Calculated properties

[PET-OMat-S (machine-learned potential)] BaSrCl4 [#123], (101) facet, 16.3 Å thick layer: surface energy = 0.16 J/m2
[r2SCAN] MgC2 (magnesium acetylide) [#139], (001) facet, 8.4 Å thick layer: surface energy = 1.09 J/m2
[PBE] hcp rhenium, (11-20) facet, 9.6 Å thick layer (remark: doubtful: it includes the strain energy of another functional's geometry): surface energy = 3.23 J/m2
[PBE] BaCO3 [R3m], (11-20) surface, 8.1 Å film: surface energy = 0.44 J/m2
[SevenNet-l3i5 (machine-learned potential)] cinnabar-type cadmium telluride [#154], (10-10) facet, 5.3 Å thick layer: surface energy = 0.17 J/m2
[PET-OMat-S (machine-learned potential)] CsI (cesium iodide) [#225], (001) facet, 3.8 Å thick layer: surface energy = 0.08 J/m2
[PBEsol] MgF2 [Pa-3], (001) surface, 10.0 Å film (remark: doubtful: it includes the strain energy of another functional's geometry): surface energy = 0.85 J/m2
[PET-OMat-S (machine-learned potential)] Li3Ag [Fm-3m], (110) surface, 4.5 Å film: surface energy = 0.53 J/m2
[PBE] bcc indium, (001) facet, 11.2 Å thick layer (remark: doubtful: it includes the strain energy of another functional's geometry): surface energy = 0.40 J/m2; vs measured: In (I4/mmm): mean surface energy 0.63 J/m² (generally measured just below the melting point)
[PBE] MgIn2N2 [R-3m], (11-20) surface, 5.0 Å film: surface energy = 1.14 J/m2
[PET-OMat-S (machine-learned potential)] AgCu2Sn [#40], (100) facet, 6.7 Å thick layer: surface energy = 0.78 J/m2
[LAK] SnGeO4 [Cmmm], (010) surface, 9.8 Å film (remark: doubtful: it includes the strain energy of another functional's geometry): surface energy = 1.42 J/m2